First-principles data

formula  system  functional  remark  0 K bond dissociation energy [eV]
the gas-phase dissociation SiH(NEt2) → Si(NEt2) + H  -  B2GP-PLYP-D3(BJ)//ωB97X-D3(BJ)  not checked against measurements  3.13
the gas-phase dissociation Co(NMe2)2 → Co(NMe2) + NMe2  -  ωB97M-V//ωB97X-D3(BJ)  not checked against measurements; a ground state's spin is unsure; spin-contaminated  2.86
gas-phase CF2CFCF2 fragmenting into CF2CFCF and atomic fluorine  parent molecule: pentafluoroallyl radical  PBE0-D3(BJ)//ωB97X-D3(BJ)  not checked against measurements  4.58
the gas-phase dissociation HfHCl → HfCl + H  -  ωB97M-V//ωB97X-D3(BJ)  not checked against measurements; spin-contaminated  2.88
gas-phase diatomic BaS dissociating to Ba + S  -  ωB97M-V//ωB97X-D3(BJ)  not checked against measurements  4.30
gas-phase AlFBr fragmenting into AlBr and atomic fluorine  -  B2GP-PLYP-D3(BJ)//ωB97X-D3(BJ)  not checked against measurements  4.65
gas-phase diatomic ZrBr dissociating to Zr + Br  -  ωB97M-V//ωB97X-D3(BJ)  not checked against measurements; includes a large, rough spin-orbit shift; a ground state's spin is unsure; an atom's spin-orbit lowering may be too small  3.90
gas-phase CuCl(PH3) fragmenting into Cu(PH3) and atomic chlorine  -  ωB97M-V//ωB97X-D3(BJ)  not checked against measurements  5.01
gas-phase dissociation BMe2(NMe3) → BMe(NMe3) + CH3  -  r2SCAN-D4//ωB97X-D3(BJ)  not checked against measurements  3.79
the gas-phase dissociation TeMe(NCO) → TeMe + NCO  -  PBE0-D3(BJ)//ωB97X-D3(BJ)  not checked against measurements  2.57
gas-phase dissociation ZrCl4(NCMe) → ZrCl3(NCMe) + Cl  NCMe: acetonitrile  PBE0-D3(BJ)//ωB97X-D3(BJ)  not checked against measurements  4.58
gas-phase VOBr fragmenting into VBr and atomic oxygen  -  PBE0-D3(BJ)//ωB97X-D3(BJ)  not checked against measurements  6.20
gas-phase dissociation VEtCl3 → VCl3 + C2H5  -  PBE0-D3(BJ)//ωB97X-D3(BJ)  not checked against measurements  1.63
gas-phase diatomic OF dissociating to O + F  -  B2GP-PLYP-D3(BJ)//ωB97X-D3(BJ)  not checked against measurements  2.03
gas-phase AlF2Cl fragmenting into AlF2 and atomic chlorine  -  PBE0-D3(BJ)//ωB97X-D3(BJ)  not checked against measurements  4.84
gas-phase dissociation SiMe2Et → SiMe2 + C2H5  -  CCSD(T)//ωB97X-D3(BJ)  not checked against measurements  2.49
gas-phase dissociation HfCl3(NHMe) → HfCl2(NHMe) + Cl  -  CCSD(T)//ωB97X-D3(BJ)  not checked against measurements  5.27
gas-phase dissociation Hf(NMe2)3(OMe) → Hf(NMe2)3 + OCH3  -  B2GP-PLYP-D3(BJ)//ωB97X-D3(BJ)  not checked against measurements  5.36
the gas-phase dissociation As(vinyl)2 → As(vinyl) + C2H3  -  CCSD(T)//ωB97X-D3(BJ)  not checked against measurements  3.02
the gas-phase dissociation GeH3(iBu) → GeH3 + iBu  -  B2GP-PLYP-D3(BJ)//ωB97X-D3(BJ)  not checked against measurements  3.20
gas-phase dissociation ZnCpCl → ZnCp + Cl  -  r2SCAN-D4//ωB97X-D3(BJ)  not checked against measurements  4.33
gas-phase dissociation HMe-amd → CH3NC(CH3)NH + CH3  parent molecule: N,N'-dimethylacetamidine  CCSD(T)//ωB97X-D3(BJ)  not checked against measurements  3.33
gas-phase CClBr3 fragmenting into CClBr2 and atomic bromine  -  r2SCAN-D4//ωB97X-D3(BJ)  not checked against measurements  2.09
loss of one Mo atom from Mo(PF3) to give PF3 in the gas phase  -  CCSD(T)//ωB97X-D3(BJ)  not checked against measurements; a ground state's spin is unsure  0.07
gas-phase dissociation AlCl2(NHtBu) → AlCl(NHtBu) + Cl  -  B2GP-PLYP-D3(BJ)//ωB97X-D3(BJ)  not checked against measurements  5.01
gas-phase dissociation Ta(NtBu)(NH2) → Ta(NtBu) + NH2  -  r2SCAN-D4//ωB97X-D3(BJ)  not checked against measurements  4.16
gas-phase CoCl2(AsH3) fragmenting into CoCl(AsH3) and atomic chlorine  -  r2SCAN-D4//ωB97X-D3(BJ)  not checked against measurements  3.56
gas-phase GaHF fragmenting into GaH and atomic fluorine  -  PBE0-D3(BJ)//ωB97X-D3(BJ)  not checked against measurements  4.00
gas-phase dissociation AlHMe → AlMe + H  -  PBE0-D3(BJ)//ωB97X-D3(BJ)  not checked against measurements  2.01
gas-phase dissociation CH2NMe2 → CH3N(CH)CH3 + H  parent molecule: dimethylaminomethyl radical  r2SCAN-D4//ωB97X-D3(BJ)  not checked against measurements  3.19
gas-phase dissociation GeH2(OMe)2 → GeH(OMe)2 + H  -  CCSD(T)//ωB97X-D3(BJ)  not checked against measurements  3.59
the gas-phase dissociation SiClBrI → SiClBr + I  -  r2SCAN-D4//ωB97X-D3(BJ)  not checked against measurements  1.71